DFT results

r2SCAN gives rock-salt InSb an incompressibility of 55 GPa. Experimentally, InSb (zincblende, F-43m) has a bulk modulus of 47.4 GPa.